Relaxed structures from a DFT study of Sb on Si's site near the interface of SiO2 on Si3N4

They can include metastable forms and reference structures, such as a clean host or a free molecule. Learned potentials proposed many of the starting structures, and made any amorphous part.

A periodic cell (H11N81O75SbSi96, net moment 1 μB), relaxed in r2SCAN:
264
Lattice="11.3 0 0 0 11.3 0 0.0291 0.0511 25.4063" pbc="T T T"
O 6.355 10.201 0.162
N 1.845 6.569 0.329
Si 6.904 8.67 0.265
Si 3.224 9.79 0.293
O 10.485 10.606 0.335
O 9.038 5.901 0.366
N 10.735 7.896 0.429
Si 1.178 2.109 0.801
Si 9.566 2.157 0.755
O 5.039 6.029 0.806
N 4.226 8.455 0.814
N 1.682 9.337 0.87
Si 3.491 3.841 1.13
Si 6.116 4.857 1.071
N 3.795 11.197 1.073
O 10.99 2.731 1.259
N 8.282 3.063 1.32
Si 5.518 10.951 1.286
O 2.627 2.481 1.436
Si 10.037 6.637 1.403
N 6.239 1.089 1.635
N 5.083 3.572 1.69
N 9.184 0.782 1.883
Si 1.565 6.137 1.904
N 6.655 8.031 1.859
Si 10.586 11.105 1.891
N 11.234 5.517 1.971
N 0.68 0.948 2.199
Si 7.735 1.593 2.154
N 2.721 4.92 2.233
N 7.13 5.316 2.417
Si 5.048 8.475 2.378
Si 1.317 9.204 2.556
Si 5.485 2.235 2.705
Si 8.033 3.916 2.8
N 5.201 10.113 2.82
Si 7.415 6.957 2.949
N 9.177 7.125 2.899
N 10.998 9.778 2.865
Si 3.759 11.086 2.858
N 1.506 7.561 3.049
H 10.282 9.063 2.97
N 7.038 2.599 3.444
Si 11.003 4.631 3.425
H 3.642 6.935 3.467
N 2.341 10.288 3.463
N 4.278 1.326 3.61
N 0.922 3.462 3.732
N 9.506 3.864 3.725
N 4.416 7.541 3.692
Si 2.445 4.264 3.779
Si 0.728 1.764 3.867
H 9.746 1.922 4.104
N 10.48 1.322 4.45
Si 9.682 6.728 4.536
N 11.188 6.005 4.624
N 6.847 7.395 4.586
N 2.466 5.694 4.666
Si 1.369 6.928 4.689
N 1.962 1.18 4.927
N 3.468 3.552 4.965
Si 3.538 1.895 5.102
N 8.463 5.564 5.122
Si 1.89 10.752 5.093
H 7.41 2.495 5.209
Si 5.261 7.235 5.153
Si 9.051 4.028 5.447
N 0.329 10.429 5.663
Si 10.286 0.332 5.777
N 9.288 7.788 5.85
Si 3.321 5.01 5.926
Si 7.805 6.854 5.926
N 8.081 2.719 5.959
N 4.879 5.69 6.014
N 1.869 7.703 6.187
N 3.084 10.155 6.204
H 10.909 4.96 6.348
N 8.927 10.696 6.269
H 5.566 10.696 6.388
N 10.213 4.281 6.635
N 5.078 8.297 6.555
N 4.187 1.55 6.677
Si 3.364 8.532 6.78
Si 9.304 9.095 6.891
Si 4.295 11.142 6.947
N 10.745 0.867 7.311
N 2.28 5.174 7.339
Si 5.801 5.284 7.426
N 7.017 6.565 7.401
Si 0.363 10.651 7.372
Si 7.483 2.499 7.548
N 6.076 3.555 7.645
Si 1.832 6.801 7.72
N 7.707 9.172 7.746
Si 7.993 10.908 7.748
N 6.808 0.878 7.915
Si 6.339 8.147 7.855
N 10.77 9.3 7.948
N 1.642 0.21 8.142
Si 4.689 2.561 8.084
Si 10.27 3.797 8.235
N 0.604 3.161 8.275
N 3.17 7.696 8.311
Si 0.545 1.5 8.413
N 8.94 2.723 8.509
Si 1.974 4.075 8.615
N 4.228 10.847 8.677
N 4.904 5.552 8.841
N 3.281 3.1 8.879
N 0.589 6.96 8.928
Si 5.673 0.374 9.23
N 8.887 11.177 9.193
Si 0.247 8.613 9.297
Si 4.299 7.025 9.437
Si 2.609 10.967 9.429
N 5.621 8.155 9.465
Si 9.413 1.475 9.599
N 10.232 4.865 9.578
H 5.277 4.993 9.601
N 5.108 1.863 9.706
N 1.706 9.549 9.869
N 11.099 1.276 9.976
H 9.378 4.844 10.116
N 1.722 4.845 10.15
Si 0.255 5.748 10.193
N 6.473 10.653 10.3
Si 3.578 2.3 10.415
N 2.427 0.992 10.666
Si 8.06 11.184 10.682
Si 5.872 9.144 10.847
N 10.908 8.691 10.889
N 8.444 1.586 10.994
N 3.87 6.5 11.034
H 8.797 7.056 11.04
Si 2.934 5.025 11.347
Si 0.659 0.865 11.379
Si 1.181 9.215 11.467
N 3.674 3.478 11.713
N 11.169 6.255 11.832
Si 9.975 7.546 11.767
O 7.046 8.743 11.935
N 4.47 9.181 11.916
N 8.709 10.757 12.241
Si 3.769 7.642 12.321
N 0.957 10.679 12.281
N 2.038 8.012 12.403
Si 9.085 1.171 12.505
N 10.789 1.596 12.607
O 2.233 5.41 12.777
O 5.611 4.737 12.947
Si 1.152 6.61 12.932
Si 7.443 9.937 13.013
N 6.093 11.063 13.044
Si 4.528 3.535 13.263
N 9.616 8.16 13.328
Si 4.613 10.248 13.322
H 10.191 8.972 13.534
O 3.267 11.134 13.536
O 5.41 2.24 13.602
O 8.046 1.635 13.692
N 4.658 7.053 13.762
Si 1.705 10.746 13.809
Si 6.009 5.96 13.931
O 7.46 6.745 13.911
Si 6.511 1.144 13.971
Si 0.118 1.883 14.147
O 1.2 3.073 14.203
O 0.832 6.871 14.514
Si 8.419 7.937 14.535
O 0.917 0.559 14.64
O 3.604 3.737 14.63
O 1.52 9.419 14.682
N 7.573 9.439 14.665
N 4.846 9.545 14.907
O 10.259 2.175 15.215
O 6.185 5.159 15.346
Si 4.515 7.917 15.256
Si 2.251 3.28 15.435
O 6.39 0.53 15.486
Si 1.526 8.01 15.459
Si 6.282 10.188 15.647
O 3.045 7.619 15.84
O 9.128 7.748 15.974
O 2.427 1.864 16.267
O 5.625 7.397 16.351
O 1.528 4.35 16.473
Si 6.321 5.964 16.74
Si 10.237 1.973 16.812
O 10.508 5.774 16.867
O 0.807 8.226 16.881
O 8.739 1.538 17.165
O 0.08 0.938 17.273
Si 9.304 6.779 17.255
O 6.135 9.958 17.257
Si 1.688 0.879 17.386
Si 0.215 4.64 17.427
O 7.82 6.097 17.355
O 1.98 10.557 17.487
O 10.579 3.342 17.566
O 5.46 5.127 17.786
Si 1.228 9.231 18.099
Si 7.954 1.782 18.547
O 4.646 2.783 18.453
O 7.252 3.244 18.59
Si 5.818 10.758 18.639
O 6.815 0.695 18.716
O 9.676 7.5 18.674
O 11.112 9.693 18.744
O 4.361 0.147 18.814
O 2.235 1.552 18.762
Si 5.777 3.899 18.775
O 0.62 5.041 18.928
Si 3.793 1.621 19.196
O 2.109 8.354 19.175
Si 9.991 8.843 19.553
O 9.031 1.5 19.711
O 8.572 9.581 19.766
O 6.036 9.808 19.94
O 5.711 4.576 20.232
O 3.817 6.513 20.307
Si 0.73 4.95 20.534
Si 2.495 7.458 20.495
O 3.854 2.051 20.756
O 1.826 3.798 20.837
O 1.285 6.437 20.938
Si 7.378 9.813 20.856
O 10.617 8.749 21.061
Si 8.937 0.982 21.241
Si 4.838 5.565 21.166
O 10.645 4.531 21.327
O 7.647 11.303 21.496
O 10.223 0.07 21.593
Si 3.087 3.175 21.627
O 2.844 8.492 21.699
O 8.9 2.399 22.041
O 5.836 6.478 22.021
O 7.303 8.666 21.994
O 3.997 4.467 22.057
Si 10.84 9.977 22.132
O 1.116 10.316 22.355
Si 10.031 3.495 22.464
O 2.597 2.386 22.938
O 11.277 2.542 22.854
Si 6.849 7.381 22.905
Si 2.189 9.254 22.957
O 8.139 6.453 23.275
O 10.124 9.494 23.493
O 9.384 4.28 23.733
Si 1.246 2.352 23.803
O 1.252 8.213 23.785
O 3.797 6.829 23.901
O 3.219 9.891 24.046
Sb 2.327 5.488 24.085
Si 8.366 5.341 24.447
N 6.194 7.823 24.419
H 9.585 1.786 24.765
O 1.202 1.131 24.892
O 1.208 3.491 24.964
O 3.611 4.321 25
O 6.945 4.772 25.026
Si 4.735 7.25 25.128
Si 9.973 9.286 25.084
Si 1.091 8.05 25.39
O 8.473 8.906 25.384

A periodic cell (H11N81O75SbSi96, net moment 1 μB), relaxed in r2SCAN:
264
Lattice="11.3 0 0 0 11.3 0 0.0291 0.0511 25.4063" pbc="T T T"
Si 1.044 8.046 0.011
O 8.448 8.947 0.021
O 6.313 10.194 0.151
N 1.822 6.6 0.305
Si 6.914 8.687 0.272
Si 3.225 9.791 0.312
O 9.008 5.946 0.359
N 10.718 7.93 0.44
O 10.533 10.651 0.376
Si 9.556 2.14 0.663
O 4.978 5.963 0.723
O 11.042 2.739 0.847
N 4.223 8.447 0.822
N 1.684 9.358 0.897
Si 1.133 1.844 0.989
Si 6.1 4.838 1.035
Si 3.422 3.857 1.111
N 3.784 11.195 1.099
N 8.304 3.076 1.286
Si 5.511 10.956 1.292
O 2.544 2.516 1.389
Si 10.023 6.652 1.401
N 6.243 1.095 1.605
N 5.034 3.551 1.611
N 6.642 8.01 1.847
N 9.202 0.819 1.89
N 11.216 5.514 1.944
Si 1.543 6.143 1.88
Si 10.602 11.127 1.963
Si 7.741 1.612 2.122
N 2.703 4.934 2.222
N 0.682 0.861 2.288
N 7.098 5.307 2.387
Si 5.05 8.476 2.386
Si 1.319 9.214 2.59
Si 5.466 2.231 2.666
Si 8.03 3.92 2.765
N 5.221 10.113 2.822
Si 7.4 6.939 2.942
N 9.159 7.11 2.898
N 10.984 9.754 2.895
Si 3.757 11.057 2.887
N 1.495 7.548 3.037
H 10.283 9.025 2.979
N 7.016 2.622 3.4
Si 10.998 4.618 3.4
H 3.594 6.991 3.469
N 2.401 10.198 3.528
N 4.267 1.325 3.594
N 0.91 3.433 3.685
N 9.498 3.859 3.696
N 4.419 7.527 3.685
Si 0.716 1.715 3.848
Si 2.423 4.252 3.767
H 9.717 1.848 4.077
N 10.471 1.316 4.479
Si 9.673 6.711 4.531
N 11.18 5.988 4.607
N 6.838 7.373 4.58
N 2.453 5.678 4.658
Si 1.36 6.915 4.679
N 1.959 1.159 4.934
N 3.45 3.539 4.95
Si 3.526 1.881 5.098
N 8.455 5.545 5.113
Si 1.899 10.729 5.108
H 7.382 2.492 5.199
Si 5.251 7.216 5.151
Si 9.046 4.003 5.423
N 0.332 10.414 5.675
Si 10.286 0.313 5.788
N 9.281 7.768 5.85
N 8.062 2.706 5.941
Si 3.31 4.994 5.917
Si 7.798 6.834 5.921
N 4.869 5.672 6.01
N 1.869 7.687 6.18
N 3.077 10.144 6.244
H 10.915 4.921 6.32
N 8.926 10.677 6.273
H 5.558 10.681 6.401
N 10.21 4.252 6.612
N 5.076 8.279 6.553
N 4.185 1.542 6.674
Si 3.362 8.52 6.784
Si 9.303 9.077 6.892
Si 4.29 11.135 6.962
N 10.739 0.849 7.324
N 2.276 5.16 7.334
Si 5.793 5.27 7.423
N 7.011 6.548 7.397
Si 0.365 10.638 7.381
Si 7.478 2.486 7.537
N 6.072 3.543 7.641
Si 1.829 6.787 7.715
N 7.706 9.155 7.749
Si 7.99 10.891 7.75
N 6.807 0.866 7.915
Si 6.336 8.132 7.852
N 10.769 9.284 7.952
Si 4.685 2.551 8.082
N 1.641 0.203 8.152
Si 10.266 3.785 8.219
N 0.6 3.152 8.268
N 3.166 7.681 8.31
Si 0.543 1.49 8.415
N 8.935 2.711 8.495
Si 1.97 4.064 8.612
N 4.229 10.845 8.692
N 4.901 5.54 8.842
N 3.277 3.088 8.879
N 0.59 6.948 8.929
Si 5.675 0.372 9.236
N 8.888 11.165 9.192
Si 0.249 8.6 9.299
Si 4.296 7.014 9.436
Si 2.609 10.961 9.436
N 5.619 8.145 9.464
Si 9.412 1.466 9.589
N 10.228 4.854 9.563
H 5.28 4.983 9.601
N 5.11 1.862 9.708
N 1.707 9.54 9.872
N 11.097 1.273 9.977
N 1.718 4.832 10.15
H 9.363 4.852 10.085
Si 0.25 5.735 10.19
N 6.475 10.646 10.301
Si 3.578 2.295 10.416
N 2.426 0.988 10.674
Si 8.062 11.177 10.681
Si 5.871 9.137 10.845
N 10.908 8.682 10.891
N 8.444 1.58 10.986
N 3.866 6.494 11.035
H 8.794 7.049 11.043
Si 2.929 5.02 11.346
Si 0.658 0.861 11.378
Si 1.178 9.209 11.469
N 3.675 3.476 11.713
N 11.167 6.245 11.831
Si 9.975 7.537 11.768
O 7.045 8.739 11.936
N 4.469 9.176 11.916
N 8.71 10.754 12.241
Si 3.767 7.638 12.321
N 0.952 10.674 12.282
N 2.036 8.007 12.406
Si 9.084 1.171 12.498
N 10.788 1.593 12.604
O 2.229 5.405 12.777
Si 1.149 6.605 12.933
O 5.614 4.737 12.952
Si 7.441 9.936 13.01
N 6.092 11.064 13.041
Si 4.528 3.537 13.261
N 9.62 8.155 13.33
Si 4.613 10.247 13.319
H 10.191 8.973 13.526
O 3.267 11.133 13.532
O 5.405 2.24 13.604
O 8.043 1.639 13.683
N 4.659 7.053 13.763
Si 1.705 10.745 13.807
Si 6.012 5.961 13.934
O 7.464 6.747 13.918
Si 6.51 1.146 13.966
Si 0.116 1.878 14.143
O 1.189 3.078 14.206
O 0.834 6.869 14.517
Si 8.423 7.942 14.537
O 0.923 0.561 14.639
O 3.599 3.742 14.626
O 1.522 9.419 14.683
N 7.575 9.442 14.663
N 4.848 9.55 14.907
O 10.249 2.155 15.205
Si 4.517 7.921 15.254
Si 2.247 3.288 15.43
O 6.189 5.166 15.352
O 6.393 0.533 15.482
Si 1.528 8.011 15.459
Si 6.285 10.192 15.644
O 3.048 7.621 15.842
O 9.132 7.764 15.98
O 2.43 1.874 16.264
O 5.632 7.411 16.348
O 1.524 4.356 16.471
Si 6.329 5.981 16.74
Si 10.229 1.975 16.803
O 10.519 5.802 16.882
O 0.812 8.238 16.884
O 8.737 1.53 17.167
O 0.083 0.96 17.282
Si 9.309 6.8 17.265
O 6.149 9.968 17.258
Si 1.691 0.895 17.385
Si 0.208 4.643 17.42
O 7.826 6.114 17.36
O 10.549 3.361 17.532
O 1.981 10.573 17.482
O 5.463 5.153 17.789
Si 1.236 9.246 18.096
O 4.655 2.798 18.421
Si 7.955 1.798 18.547
O 7.256 3.261 18.578
Si 5.828 10.77 18.637
O 6.818 0.713 18.728
O 9.678 7.52 18.688
O 4.369 0.158 18.798
O 2.246 1.568 18.76
Si 5.781 3.915 18.762
O 11.126 9.702 18.759
O 0.615 5.002 18.931
Si 3.809 1.637 19.174
O 2.133 8.38 19.168
Si 9.999 8.861 19.569
O 9.031 1.533 19.716
O 8.583 9.605 19.773
O 6.045 9.828 19.944
O 5.711 4.585 20.224
O 3.821 6.533 20.319
Si 0.746 4.952 20.533
Si 2.498 7.48 20.487
O 3.897 2.079 20.729
O 1.858 3.82 20.851
O 1.277 6.459 20.895
Si 7.387 9.838 20.861
O 10.617 8.775 21.084
Si 8.949 1.006 21.243
Si 4.854 5.583 21.163
O 10.687 4.524 21.363
O 7.659 11.327 21.501
O 10.237 0.097 21.585
Si 3.132 3.189 21.616
O 2.822 8.504 21.708
O 5.855 6.499 22.01
O 7.313 8.692 22.001
O 8.938 2.415 22.054
O 4.024 4.486 22.068
Si 10.844 10.011 22.149
O 1.121 10.351 22.366
Si 10.062 3.501 22.505
O 2.648 2.362 22.905
Si 6.868 7.396 22.901
O 11.291 2.556 22.97
Si 2.191 9.288 22.966
O 8.155 6.459 23.256
O 10.13 9.555 23.522
Si 1.341 2.443 23.822
O 9.401 4.298 23.756
O 1.244 8.257 23.805
O 3.829 6.903 23.876
Sb 2.246 5.702 23.952
O 3.221 9.908 24.061
Si 8.366 5.357 24.441
N 6.23 7.818 24.43
H 9.359 1.688 24.714
O 1.359 3.824 24.722
O 1.338 1.239 24.904
O 3.445 4.326 24.932
O 6.941 4.772 24.996
Si 4.754 7.273 25.122
Si 9.982 9.351 25.118

A periodic cell (H11N81O75SbSi96, charge -1), relaxed in r2SCAN:
264
Lattice="11.3 0 0 0 11.3 0 0.0291 0.0511 25.4063" pbc="T T T"
Si 1.071 7.97 0.004
O 8.456 8.9 0.074
O 6.336 10.194 0.142
N 1.868 6.555 0.332
Si 6.909 8.674 0.276
Si 3.216 9.789 0.296
O 10.544 10.605 0.307
O 8.987 5.941 0.369
N 10.738 7.884 0.443
Si 9.601 2.175 0.562
O 11.127 2.741 0.589
Si 1.161 1.78 0.779
N 4.231 8.476 0.827
O 5.028 6.069 0.852
N 1.685 9.324 0.878
Si 3.444 3.866 1.11
Si 6.074 4.87 1.084
N 3.786 11.203 1.074
O 2.509 2.542 1.179
N 8.376 3.106 1.26
Si 5.521 10.966 1.267
Si 10.028 6.627 1.399
N 6.269 1.105 1.57
N 5.041 3.564 1.669
N 9.255 0.846 1.804
N 11.223 5.49 1.95
Si 1.563 6.122 1.89
N 6.658 8.037 1.874
Si 10.628 11.124 1.877
Si 7.787 1.625 2.051
N 0.703 0.88 2.162
N 2.711 4.902 2.259
N 7.117 5.306 2.415
Si 5.058 8.493 2.386
Si 1.323 9.198 2.564
Si 5.506 2.231 2.658
Si 8.066 3.92 2.746
N 5.228 10.137 2.809
Si 7.412 6.946 2.946
N 9.173 7.1 2.906
N 10.995 9.773 2.855
Si 3.76 11.068 2.857
H 10.285 9.054 2.957
N 1.493 7.541 3.053
N 7.073 2.601 3.365
Si 11.015 4.606 3.405
H 3.592 7.024 3.474
N 2.405 10.195 3.497
N 4.276 1.34 3.571
N 0.92 3.414 3.681
N 9.516 3.852 3.703
N 4.421 7.553 3.697
Si 0.738 1.693 3.753
Si 2.427 4.244 3.791
H 9.745 1.821 4.023
N 10.497 1.272 4.406
Si 9.682 6.696 4.532
N 11.188 5.974 4.619
N 6.847 7.37 4.592
N 2.452 5.673 4.681
Si 1.361 6.912 4.685
N 1.966 1.144 4.881
N 3.447 3.533 4.982
Si 3.527 1.874 5.079
N 8.466 5.534 5.129
Si 1.909 10.719 5.076
H 7.41 2.465 5.177
Si 5.258 7.221 5.151
Si 9.055 3.99 5.417
Si 10.305 0.309 5.749
N 0.344 10.401 5.658
N 8.073 2.688 5.931
Si 3.314 4.993 5.932
Si 7.807 6.826 5.924
N 9.292 7.76 5.852
N 4.872 5.676 6.018
N 1.869 7.686 6.191
N 3.08 10.138 6.229
H 10.928 4.897 6.309
N 8.939 10.678 6.26
H 5.562 10.678 6.398
N 10.225 4.228 6.605
N 5.08 8.278 6.561
N 4.18 1.532 6.667
Si 3.364 8.517 6.784
Si 9.31 9.077 6.88
Si 4.29 11.128 6.951
N 10.754 0.854 7.29
N 2.278 5.165 7.35
Si 5.799 5.269 7.423
N 7.019 6.546 7.404
Si 0.373 10.637 7.359
Si 7.479 2.48 7.524
N 6.074 3.538 7.634
Si 1.831 6.791 7.722
N 7.713 9.158 7.741
Si 8 10.892 7.737
N 6.81 0.862 7.907
Si 6.343 8.132 7.85
N 10.773 9.291 7.945
N 1.642 0.201 8.143
Si 4.683 2.546 8.07
Si 10.27 3.781 8.214
N 0.604 3.148 8.277
N 3.171 7.683 8.318
Si 0.541 1.486 8.402
N 8.935 2.71 8.49
Si 1.971 4.064 8.618
N 4.229 10.84 8.685
N 4.909 5.537 8.846
N 3.281 3.091 8.877
N 0.59 6.955 8.934
Si 5.676 0.367 9.226
N 8.888 11.169 9.187
Si 0.246 8.609 9.296
Si 4.302 7.011 9.437
Si 2.608 10.961 9.429
N 5.627 8.141 9.466
Si 9.411 1.469 9.586
N 10.23 4.853 9.558
H 5.282 4.977 9.604
N 5.109 1.857 9.7
N 1.703 9.544 9.87
N 11.095 1.267 9.969
H 9.353 4.88 10.057
N 1.713 4.832 10.154
Si 0.248 5.74 10.189
N 6.477 10.646 10.296
Si 3.578 2.293 10.411
N 2.425 0.988 10.666
Si 8.063 11.18 10.678
Si 5.875 9.136 10.843
N 10.901 8.689 10.889
N 8.446 1.583 10.984
N 3.867 6.49 11.036
H 8.793 7.052 11.03
Si 2.924 5.019 11.349
Si 0.655 0.865 11.375
Si 1.174 9.214 11.466
N 3.66 3.47 11.716
N 11.161 6.251 11.83
Si 9.968 7.543 11.764
O 7.048 8.745 11.936
N 4.473 9.171 11.911
N 8.707 10.762 12.243
Si 3.763 7.637 12.319
N 0.951 10.679 12.28
N 2.033 8.009 12.395
Si 9.082 1.179 12.5
N 10.79 1.601 12.609
O 2.221 5.407 12.778
Si 1.145 6.612 12.933
O 5.582 4.733 12.961
Si 7.438 9.943 13.014
N 6.088 11.067 13.033
Si 4.498 3.53 13.276
N 9.595 8.154 13.324
Si 4.615 10.243 13.313
H 10.177 8.959 13.538
O 3.277 11.14 13.507
O 5.384 2.236 13.609
O 8.025 1.654 13.668
N 4.64 7.053 13.767
Si 1.719 10.754 13.798
Si 5.986 5.955 13.945
O 7.438 6.741 13.921
Si 6.498 1.149 13.963
Si 0.105 1.874 14.163
O 1.125 3.114 14.283
O 0.829 6.89 14.513
Si 8.396 7.94 14.535
O 0.96 0.581 14.628
O 3.562 3.728 14.633
O 1.544 9.428 14.672
N 7.554 9.445 14.666
N 4.836 9.547 14.9
O 10.211 2.054 15.213
Si 4.506 7.92 15.262
O 6.153 5.153 15.357
O 6.385 0.535 15.477
Si 2.221 3.3 15.484
Si 1.523 8.028 15.466
Si 6.261 10.199 15.658
O 3.038 7.623 15.853
O 9.111 7.773 15.97
O 2.407 1.891 16.313
O 5.622 7.398 16.349
O 1.537 4.391 16.526
Si 10.217 1.961 16.822
O 10.518 5.822 16.839
Si 6.311 5.96 16.752
O 0.796 8.276 16.875
O 8.726 1.534 17.203
Si 9.296 6.794 17.244
O 0.087 0.983 17.335
O 7.823 6.091 17.326
O 6.078 9.987 17.264
Si 0.186 4.669 17.437
Si 1.698 0.924 17.471
O 10.529 3.383 17.472
O 1.969 10.593 17.54
O 5.471 5.134 17.814
Si 1.208 9.259 18.12
O 4.657 2.781 18.438
Si 7.942 1.786 18.587
O 7.249 3.25 18.64
O 6.811 0.69 18.73
O 9.645 7.513 18.665
Si 5.782 10.78 18.667
O 2.257 1.601 18.829
Si 5.762 3.902 18.818
O 11.079 9.703 18.752
O 4.348 0.186 18.891
O 0.481 5.048 18.961
O 2.074 8.358 19.179
Si 3.812 1.68 19.296
Si 9.957 8.847 19.554
O 9.022 1.486 19.743
O 8.54 9.585 19.768
O 6.01 9.801 19.942
O 5.679 4.582 20.265
O 3.79 6.525 20.288
Si 2.465 7.448 20.493
Si 0.701 4.931 20.562
O 3.998 2.214 20.806
O 1.81 3.807 20.767
O 1.243 6.441 20.932
Si 7.346 9.808 20.864
O 10.568 8.727 21.062
Si 4.751 5.532 21.193
Si 8.916 0.972 21.276
O 10.655 4.492 21.423
O 7.618 11.295 21.509
O 10.188 0.046 21.645
Si 2.873 3.009 21.738
O 2.81 8.484 21.699
O 1.954 1.446 21.905
O 5.771 6.472 22.032
O 7.264 8.653 21.991
O 8.897 2.387 22.069
O 3.853 4.508 22.069
Si 10.787 9.933 22.155
O 1.05 10.255 22.401
Si 10.015 3.474 22.559
Si 6.799 7.363 22.897
Si 2.165 9.23 22.97
O 11.169 2.563 23.187
Si 1.339 1.91 23.305
O 8.096 6.442 23.265
O 2.406 3.156 23.363
O 10.06 9.434 23.504
O 9.306 4.274 23.782
O 1.243 8.184 23.805
Sb 2.379 5.523 23.943
O 3.811 6.893 23.891
O 3.199 9.884 24.048
N 6.203 7.815 24.439
Si 8.308 5.356 24.462
O 1.382 1.106 24.731
H 9.27 1.685 24.662
O 3.575 4.465 25.044
O 6.888 4.786 25.039
Si 4.73 7.267 25.149
Si 9.982 9.28 25.106
